Calculations on Sn2S2SeTe (space group P3m1) with PBE+D3 yield a lowest optical phonon frequency at Γ (imaginary shown as negative) of 22.99 cm⁻¹.
Calculations on MgZn2O3 (space group Cm) with DFT-PBEsol yield a density ρ of 4.740 g/cm3, a mean nearest-neighbour (NN) spacing of 1.969 angstrom, a length of lattice vector a of 11.82 angstrom, a b-axis lattice constant of 3.260 angstrom, a c of 7.616 angstrom and a lattice angle β of the conventional cell of 104.3 degrees.